Calculated properties

NiCu2 [I4/mmm] (-0.8% biaxial strain in the (001) plane) was studied in MEAM (force field), where its lowest optical phonon at the zone centre (negative if imaginary) equals 137.9 cm⁻¹.